Computed values

When a surface Al atom (bonded to 6 Ru and 4 Al, and to Cl of the adsorbate; 0.1 Å below the adsorbate-free surface's top heavy atom) beside intact adsorbed WCl6 on clean (110)-oriented RuAl surface (1.00 nm⁻² coverage) is calculated with r2SCAN+rVV10 (remark: at best metastable, as a reacted form is lower), the minimum Al–Ru bond length is 2.49 angstrom, the distance from Al to its farthest bonded Ru neighbor is 2.64 angstrom, the shortest Al–Al bond length is 2.80 angstrom, the maximum bond distance r_max(Al–Al) is 2.99 angstrom and the Al(surface)-Cl(adsorbate) bond distance is 2.54 angstrom.